Computed values

Ca4NiS6 in R-3c by DFT (PBEsol) => K_0 52 GPa
MgAg6Al in P4/mmm by SevenNet-l3i5 (machine-learned potential) => K_0 87 GPa
LaAsS₄ in I4₁/a, No. 88 by DFT (PBEsol) => K_0 65 GPa
ZrSnSe2Te2 in P2/m, on the lattice of TiSnSe2Te2 by rVV10 => K_0 48 GPa
MgAu₂SiS₂Se₂ in C2, No. 5 by DFT (PBEsol) => K_0 30 GPa
Ga₂AlAs₃ in Cm, No. 8 by MACE-MPA-0 (machine-learned potential) => K_0 72 GPa
ordered Sn₀.₂₅Ge₀.₁₂₅Si₀.₆₂₅ in Imm2, No. 44 by PET-MAD-S 1.6 (machine-learned potential) => K_0 69 GPa
β-cristobalite-type germania in I4̄2d, No. 122 by PET-MAD-S 1.6 (machine-learned potential) => K_0 28 GPa; vs experiment: GeO2 (rutile, P42/mnm): bulk modulus = 258 GPa (K' assumed 7)
Ca₃Ag₃SbP₂ in P6̄, No. 174 by PET-MAD-S 1.6 (machine-learned potential) => K_0 62 GPa
Rb₃Nb₂S₁₁ in C2/c, No. 15 by PET-OMAD-S (machine-learned potential) => K_0 12 GPa
Sr₂NiO₃I in P4/nmm, No. 129 by DFT (PBEsol) => K_0 37 GPa
Ti₂CoPd₂Si₄ in P3̄m1, No. 164, in the unit cell of Ti₂CoNi₂Si₄ by r2SCAN meta-GGA => K_0 251 GPa